First-principles data

Compound; Space group; Case; Theory; Remark; Result
BiInSeS2; Pnma; -; hybrid DFT (HSE06); -; "calculated minimum direct energy gap 2.30 eV; calculated energy gap including spin-orbit interaction 1.68 eV"
ZnAl2GeN4; I-42m; (111) slab; DFT (r2SCAN); may be polar; γ_surf 2.7 J m⁻²